compound	symmetry	system	method	remark	result
InGaZnO4 (amorphous)	-	O atom (bonded to 2 In and 1 Ga; 3.41 Å from the defect) at an O vacancy holding one H (charge -1; as H on metal; the missing O was bonded to 1 In, 1 Ga and 1 Zn; nearest metals Ga at 1.4 Å, In at 1.7 Å, Zn at 2.2 Å, Zn at 3.3 Å and In at 3.5 Å)	HSE06 on r2SCAN geometries	such values missed their lab check; a learned potential made the glass; metals trap two of the electrons, and in HSE06 such forms are almost never as stable as charge +1	¹⁷O C_Q 4.06 MHz
Si(111) with a full layer of Cl, one on each top Si atom	-	etch step (*Si)3SiCl + Cl2(g) → (*Si)2SiCl2 + *SiCl (Cl2 breaking the Si-Si back bond), in-plane supercell area: 1.15 nm2	rev-vdW-DF2//r2SCAN+rVV10	not checked against measurements; an adsorbed atom ends beneath the surface	minimum ΔE_rxn over the sites sampled (separated reactants → product) 0.54 eV
step from cyclo[CCH(O)CH2CHCHCH]* and O* (initial state) to cyclo[CCH(O)CHCHCHCH]* and OH* (final state) on the Ru(10-11) facet	-	-	rev-vdW-DF2	a much lower path may exist	length of the breaking C-H bond in the transition state 1.39 Å; d(H–O) at the transition state for the incipient bond 1.19 Å; magnitude of the TS imaginary frequency with the slab atoms held fixed 1169 1/cm; q_Bader(ads) at the TS -1.60 e; zero-point vibrational energy correction to the forward reaction barrier -0.15 eV
Hf0.5Zr0.5O2 (polar orthorhombic, Pca2_1) co-doped with La on 6.25% and Ce on 3.12% of cation sites, with charge-compensating vacancies on 1.56% of the O sublattice	-	fully relaxed Zr15Hf14La2CeO63 supercell, one special quasi-random structure	HSE06	not checked against measurements	unit-cell parameter a 5.292 Å; b lattice parameter 5.086 Å; unit-cell dimension along the c axis 5.138 Å
amorphous SiO2 surface with OH at an areal density of 4.1 nm⁻²	-	F atom (bonded to Si of the surface; one of 2 alike) of reacted NF3 (split into FNO (with O from the slab, with no bond to the surface) and 2 × F (on Si)), coverage = 0.69/nm2	HSE06 ΔSCF on r2SCAN+rVV10 geometries	not checked against measurements; one small patch, and a learned potential made the glass; the surface is metastable, as it has a lower form; other products may be lower	F 1s CLS vs. N-bonded F in gas-phase NF3 -2.12 eV
o-hafnium(IV) oxide	Pca21, No. 29	Ti on the Hf site	DD-RSH-CAM	-	dNN(Ti–O) at q = +2 1.85 Å; off-center displacement of Ti (charge state +2) 0.37 Å; dNN(Ti–O) at q = 0 1.85 Å; off-center displacement of Ti (charge state 0) 0.10 Å; dNN(Ti–O) at q = -1 2.01 Å; off-center displacement of Ti (charge state -1) 0.07 Å
Mo	Im-3m	in tension along [221], other stresses relaxed	r²SCAN	-	stiffness of the softest long-wavelength acoustic mode at a tensile strain of 15% 51.3 GPa; stiffness of the softest long-wavelength acoustic mode at a tensile strain of 20% 35.4 GPa